Ba4YBi2TaO12 (space group P2/m), gap: G0W0 by the Bethe-Salpeter equation (on r2SCAN's bands, from G0W0's gap) => computed excitation energy of the lowest bright exciton (using the G0W0 quasiparticle gap) 2.56 eV
ZnSnO2 (space group Pca21), gap: G0W0 by the Bethe-Salpeter equation (on r2SCAN's bands, from G0W0's gap) => computed excitation energy of the lowest bright exciton (using the G0W0 quasiparticle gap) 3.62 eV
triclinic Ag(C3H4N2)2(BF4) (space group P-1, no. 2) by the Bethe-Salpeter equation (on r2SCAN's bands, from G0W0's gap) => computed excitation energy of the lowest bright exciton (using the G0W0 quasiparticle gap) 4.91 eV
monoclinic Li1 O2 Sb1 (space group C2/c, no. 15) by the Bethe-Salpeter equation (on r2SCAN's bands, from G0W0's gap) => computed excitation energy of the lowest bright exciton (using the G0W0 quasiparticle gap) 4.19 eV
rhombohedral K2 Mg1 Nb4 O8 (space group R-3m, no. 166), gap: G0W0 by the Bethe-Salpeter equation (on r2SCAN's bands, from G0W0's gap) => computed excitation energy of the lowest bright exciton (using the G0W0 quasiparticle gap) 2.28 eV
orthorhombic Na1 O2 Sb1 (space group Pca2_1, no. 29), gap: G0W0 by the Bethe-Salpeter equation (on r2SCAN's bands, from G0W0's gap) => computed excitation energy of the lowest bright exciton (using the G0W0 quasiparticle gap) 4.42 eV
trigonal Ba1 Ca6 Mg3 O24 Si6 Sn2 (space group P-3, no. 147), gap: G0W0 by the Bethe-Salpeter equation (on r2SCAN's bands, from G0W0's gap) => computed excitation energy of the lowest bright exciton (using the G0W0 quasiparticle gap) 5.92 eV
triclinic Ti(NH3)2(CH4)F4·H2O (space group P1, no. 1), gap: G0W0 by the Bethe-Salpeter equation (on r2SCAN's bands, from G0W0's gap) => computed excitation energy of the lowest bright exciton (using the G0W0 quasiparticle gap) 6.65 eV